According to r²SCAN, Ba2 F1 N1 (No. 166) has an elastic stiffness c33 of 73.09 GPa, an elastic stiffness c44 of 24.77 GPa, a VRH Poisson's ratio of 0.293, a v_L (polycrystal) of 3.938 km s⁻¹, a transverse elastic wave velocity in the polycrystal of 2.132 km s⁻¹ and a θ_D from the mean sound velocity of 249.5 K. According to rVV10, TaReS3Se (P3m1) has an elastic stiffness c33 of 65.94 GPa, an elastic stiffness c44 of 10.26 GPa and a VRH Poisson's ratio of 0.324. According to HSE12, S2 Sc3 (No. 166) has an elastic stiffness c33 of 161.8 GPa, an elastic stiffness c44 of 63.22 GPa, a VRH Poisson's ratio of 0.236, a v_L (polycrystal) of 7.104 km s⁻¹, a transverse elastic wave velocity in the polycrystal of 4.175 km s⁻¹ and a θ_D from the mean sound velocity of 513.0 K. At the PBEsol level, S2 Se2 Te1 Zn5 (No. 160) shows an elastic stiffness c33 of 123.4 GPa, an elastic stiffness c44 of 24.43 GPa, a VRH Poisson's ratio of 0.305, a v_L (polycrystal) of 4.523 km s⁻¹, a transverse elastic wave velocity in the polycrystal of 2.397 km s⁻¹ and a θ_D from the mean sound velocity of 284.2 K. At the PBEsol level, B4 Ga3 P7 (No. 119) shows an elastic stiffness c33 of 242.9 GPa, an elastic stiffness c44 of 106.0 GPa, a VRH Poisson's ratio of 0.205, an empirical Vickers hardness estimate of 13.71 GPa, a v_L (polycrystal) of 8.086 km s⁻¹ and a transverse elastic wave velocity in the polycrystal of 4.923 km s⁻¹. According to PBEsol, Cd2 Mg1 S3 (No. 164) has an elastic stiffness c33 of 134.1 GPa, an elastic stiffness c44 of 42.37 GPa, a VRH Poisson's ratio of 0.283, a v_L (polycrystal) of 5.229 km s⁻¹, a transverse elastic wave velocity in the polycrystal of 2.875 km s⁻¹ and a θ_D from the mean sound velocity of 357.4 K. According to PBEsol, CdY2SiO6 (R-3) has an elastic stiffness c33 of 219.2 GPa, an elastic stiffness c44 of 37.57 GPa, a VRH Poisson's ratio of 0.345, a v_L (polycrystal) of 5.934 km s⁻¹, a transverse elastic wave velocity in the polycrystal of 2.890 km s⁻¹ and a θ_D from the mean sound velocity of 427.5 K. According to PBEsol, Cu1 Gd1 O2 (No. 194) has an elastic stiffness c33 of 264.1 GPa, an elastic stiffness c44 of 11.87 GPa, a highest spin moment of any atom of 6.843 μ_B and a VRH Poisson's ratio of 0.383.